scandium-doped Hf0.5Zr0.5O2, monoclinic P21/c polymorph, 6.25% cation-site substitution, 1.56% of O sites vacant as compensation, clamped to the polar phase's (111) plane at +2% biaxial strain, in its own lowest orientation, one quasi-random Hf15Zr15Sc2O63 cell
functional: r²SCAN+rVV10
average Bader charge per Sc atom: 2.11 e
average Bader charge per Hf atom: 2.72 e
average Bader charge per Zr atom: 2.68 e
average Bader charge per O atom: -1.35 e